formula & space group & functional & volume [Å³ per atom] \\
\hline
ordered Hg₀.₈Zn₀.₂Te & R3m & PET-MAD-S 1.6 (machine-learned potential) & 34.1 \\